Simulation summary

With PBE, we obtain for a neutral Ni vacancy in B20 NiSi in P213 (32-atom cell, Ni-rich) a formation energy of 1.04 eV. With PBEsol, we obtain for Sn4S5Se3 in Cm a heat of formation of -0.39 eV/atom. Calculations on Y₂Zr₂O₇ pyrochlore with SevenNet-l3i5 (machine-learned potential) yield a heat of formation of -3.41 eV/atom. Measurements on Y2Zr2O7 (Fm-3m) find a formation enthalpy of -985.18 kcal/mol (298 K). Calculations on NbMo in Cmm2 with r2SCAN yield an a of 3.213 Å, a b lattice parameter of 4.594 Å and a c of 13.58 Å.